Task: estimate the DFT (PBEsol) result for Y₆PtCu₂₃Zn₆ (P3m1).
Answer: volume 14.3 Å³ per atom

Task: estimate the r2SCAN meta-GGA result for Nb₂MoCN₂ (Amm2).
Answer: volume 11.4 Å³ per atom

Q: What does r2SCAN meta-GGA give for a neutral vacancy on the zinc sublattice (VZn) in Sc₄Ag₃Zn₃ (P4/mmm) (Zn-rich growth conditions)?
A: The defect formation energy is 1.65 eV.

Task: estimate the r2SCAN meta-GGA result for the (111) surface of Sr2La4Al6O16(O2) (Pm) (remark: perhaps lowered by a distortion).
Answer: surface energy 1.47 J/m²

Task: estimate the r2SCAN meta-GGA result for a neutral vacancy on the oxygen sublattice (v_O) in V₂Si₄O₁₃ (P1) (O-rich growth conditions).
Answer: defect formation energy 2.33 eV

Task: estimate the r2SCAN meta-GGA result for V₃Ni₁₀Zn (C2/m).
Answer: bulk modulus 226 GPa

Q: What does r2SCAN meta-GGA give for NaHf3N4 (P63mc)?
A: The density is 10.34 g/cm³, the energy above competing phases is 8 meV/atom, the cohesive energy is 6.63 eV/atom and the states at Fermi level is 0.05 per eV per atom.

Q: What does r2SCAN meta-GGA give for CsNbN₂ (I4̄2d)?
A: The energy of formation is -1.01 eV per atom.

Q: What does HSE06 hybrid DFT give for Sr₈Al₁₂SbO₂₄I (P4̄3m)?
A: The calculated band gap is 2.32 eV.

Q: What does HSE06 hybrid DFT give for Li₅GaAs₂S (I4̄m2)?
A: The calculated band gap is 1.78 eV.

Q: What does a learned potential (on structures that it relaxed and DFT didn't) give for Ni₄Al₂Ti₉O₂₅ (P2₁/m) (ion: O, by: vacancy, directions: 1)?
A: The migration barrier for O by vacancies along the easiest path, by a learned potential is 0.13 eV.

Task: estimate the r2SCAN meta-GGA result for K4Ba10CuNb15O50 (P2/m).
Answer: net moment 0.00 μB per atom

Q: What does r2SCAN meta-GGA give for NaNb2O4 (Pmmn)?
A: The volume is 13.0 Å³ per atom.

Q: What does r2SCAN+rVV10 give for the (4 0 1̄) surface plane of Co₂Ta₄Se₁₃ (C2/m) (spin-paired calculation)?
A: The work function is 4.93 eV.

Task: estimate the r2SCAN meta-GGA result for an interstitial hydrogen atom (Hᵢ) in TiCoAs (Pnma).
Answer: binding energy of one added H atom -0.58 eV, volume that one added H atom takes up 2.1 Å³ and change of the cell's net moment with one H atom added 0.00 μB

Q: What does r2SCAN+U give for spinel MnIn₂O₄?
A: The energy of formation is -1.95 eV per atom.

Q: What does r2SCAN meta-GGA give for the (0001) surface plane of Li₄SrSi₂S₂ (P3̄m1)?
A: The surface energy is 0.36 J/m².

Task: estimate the RPBE result for the (1 1 0) surface plane of Sc₂PdAu (Fm3̄m).
Answer: adsorption energy of H by RPBE -0.55 eV, adsorption energy of CO by RPBE -1.28 eV and adsorption energy of H less that of CO by RPBE 0.73 eV

Task: estimate the band alignment (HSE06, as a correction to r2SCAN+rVV10) result for the (5 1 1̄) surface plane of CaMg₂Mn₂(CN₂)₅ (C2/m) (against: CdTe).
Answer: barrier for electrons from CdTe by HSE06 at the most stable face 2.87 eV, barrier for holes from CdTe by HSE06 at the most stable face -0.59 eV and limiting barrier from CdTe by HSE06 -0.59 eV

Task: estimate the HSE06 hybrid DFT result for CsBeNbSe4 (I-4).
Answer: calculated least direct gap 2.35 eV and calculated band gap with spin-orbit coupling 2.34 eV

Task: estimate the HSE06 hybrid DFT result for YSc₇V₈O₃₂ (I4̄2m).
Answer: net moment 0.00 μB per atom

Q: What does r2SCAN meta-GGA give for YRu2As2 (I4/mmm)?
A: The density is 8.39 g/cm³, the cohesive energy is 5.28 eV/atom and the states at Fermi level is 0.406 per eV per atom.

Task: estimate the r2SCAN meta-GGA result for Sc₇ZrAs₈ (Fm3̄m).
Answer: bulk modulus 97 GPa

Task: estimate the r2SCAN+rVV10 result for Ba₅Sb₂P (C2/c) (remark: the magnetic order is undecided).
Answer: net moment 0.12 μB per atom